First-principles data

| compound | symmetry | theory | nearest neighbours (Co–Co) [Å] | nearest neighbours (Dy–Co) [Å] | nearest neighbours (Dy–Al) [Å] |
|---|---|---|---|---|---|
| Dy6Co2Al | Immm, no. 71 | DFT (r2SCAN) | 2.22 | 2.66 | 3.02 |